First-principles data

ordered MoS0.5Se1.5 (P-3m1), neutral antisite sulfur on the molybdenum sublattice (next to 3 S and 3 Se), 36-atom cell / LDA / net magnetic moment of the simulation cell (spin only): 0.000 μB / largest atomic spin magnetic moment: 0.000 μB
B1 CeAs, neutral oxygen interstitial defect, 32-atom cell / PBEsol (remark: doubtful) / net magnetic moment of the simulation cell (spin only): 8.722 μB
ordered Ge2.5Si0.5N4 (Pm), gallium replacing germanium (site 1 of 5), 1 in 10 / LDA (remark: doubtful) / net magnetic moment of the simulation cell (spin only): 0.267 μB / largest atomic spin magnetic moment: 0.161 μB
HfZrSeS3O2, arsenic replacing oxygen (next to 1 S) in a sheet, under -2% of biaxial strain in its plane, 25% As / HSE06 (remark: doubtful) / net magnetic moment of the simulation cell (spin only): 0.500 μB / largest atomic spin magnetic moment: 0.072 μB